DFT results

DFT-PBE run on Mg3ZnO4 in P-43m, -1.5% biaxial strain in the (001) plane, other dimensions held finished: lowest optical phonon at the zone centre (negative if imaginary) = 175.3 cm⁻¹, mean electronic relative permittivity = 3.324, long-wavelength refractive index (mean over directions) = 1.823, birefringence (extraordinary less ordinary index) = -0.003
DFT (r2SCAN) run on ordered Hg0.5Zn0.5Se0.5Te0.5 in R3m finished: lowest optical phonon at the zone centre (negative if imaginary) = 27.34 cm⁻¹
PBE+SOC run on rutile tin dioxide, +0.75% shear deformation between [100] and [001] finished: lowest optical phonon at the zone centre (negative if imaginary) = 109.4 cm⁻¹
PET-MAD-S 1.6 (machine-learned potential) run on CdZnO2 in R3m finished: lowest optical phonon at the zone centre (negative if imaginary) = 63.37 cm⁻¹
MEAM (force field) run on MnFeCoNi in P2/m finished: lowest optical phonon at the zone centre (negative if imaginary) = 115.1 cm⁻¹
MACE-MPA-0 (machine-learned potential) run on MgCoO2 in P3m1 (remark: not the ground state) finished: lowest optical phonon at the zone centre (negative if imaginary) = 52.82 cm⁻¹
PET-MAD-S 1.6 (machine-learned potential) run on In6AlP7 in R3m finished: lowest optical phonon at the zone centre (negative if imaginary) = 31.11 cm⁻¹
DFT (r2SCAN) run on B2 ScRu in Pm-3m, +3% biaxial strain in the (111) plane finished: lowest optical phonon at the zone centre (negative if imaginary) = 196.4 cm⁻¹